With BEEF-vdW on rev-vdW-DF2 geometries, we obtain for an ordered monolayer of the phosphonic acid C12H27O3P (R-PO(OH)2 → RPO3H* + ½ H2, R = dodecyl) on clean TiN(100) surface (3.74 molecules/nm², 1 per cell) (remark: not checked against measurements) a reaction energy per molecule relative to the uncoated surface and gas-phase molecules (negative = favorable) of -3.12 eV and a Φ$_{bare}$ of 3.15 eV.